With HISS+SOC, we obtain for Cd<sub>4</sub>S<sub>3</sub>Te (space group R3m) a computed band gap of 0.68 eV.